Calculated properties

With r2SCAN+rVV10 with HSE06 band edges, we obtain for O_S in bismuth disulfide (BiS2) [C2/m, No. 12] (site 4i at 0.16 0 0.84) a (+4/0) level relative to the valence band maximum of 0.17 eV and a (+4/0) level's depth below the conduction band minimum of 1.53 eV.
Calculations on Tb_Sb in Sb8Se3S9 [P-1, No. 2] (site 2i at 0.14 0.82 0.53, in the growth that favours it most) with r2SCAN+rVV10 with HSE06 band edges (remark: further charges may be stable) yield a formation energy at the VBM for charge state +2 of -0.31 eV, a formation energy at the VBM for charge state 0 of 0.23 eV and a formation energy at the VBM for charge state -2 of 2.75 eV.
Calculations on the (10-11) surface of holmium oxyfluoride (HoOF) [R-3m, No. 166] (terminated by F over Ho) with r²SCAN (remark: 4f levels left out) yield an energy of occupied surface states above the valence band maximum of 0.22 eV and a tensile surface stress τ averaged over in-plane directions of 1.5 N/m.
Calculations on the Ca_Ga-Ti_Ga complex in monoclinic gallium oxide with HSE06 yield a (+1/0) level relative to the valence band maximum of 0.48 eV and a donor ionization energy (+1/0) of 3.70 eV.
With r²SCAN, we obtain for the (110) surface of ytterbium ruthenate (Yb2Ru2O7) [Fd-3m, No. 227] (terminated by 2 O over YbRu) a vacuum work function of 4.18 eV.
Calculations on the (001) surface of gallium vanadate (GaVO4) [C2/m, No. 12] (terminated by 2 O over GaO) with r²SCAN yield a shift of the outer O atoms toward the vacuum, relative to the slab midplane of 0.05 Å.
With r2SCAN with HSE06 band edges, we obtain for Mg_Si in high-pressure clinoenstatite (magnesium metasilicate) a zero-phonon line for electron capture in charge state -1 of 3.63 eV, a dFC (electron capture, initial charge state -1) of 1.35 eV, a mean phonon energy of the q → q − 1 electron-capture transition with q = -1 of 69 meV, a S (Huang–Rhys, lower bound) for e⁻ capture at q = -1 of 19.6, a classical energy barrier to non-radiative electron capture by the defect in charge state -1 of 0.96 eV and a PL peak position for radiative electron capture by the -1 charge state of 2.28 eV.
Calculations on Al_i in Ba3Al2F12 [Pnnm, No. 58] with r2SCAN with HSE06 band edges yield a 0–0 transition energy for hole capture starting from charge state +2 of 5.13 eV, a relaxation energy E_rel (hole capture, initial charge +2) of 2.55 eV, a photoluminescence peak energy for radiative recombination of a valence-band hole with the defect in charge state +2 of 2.57 eV and a spectral width of the emission at room temperature (h⁺ capture, initial q = +2) of 0.95 eV.